DFT results

With r2SCAN+D4, we obtain for Ba4Bi2S (I4/mmm, no. 139) (at 4.5 gigapascals) a mean electron mass of 0.37 m_e.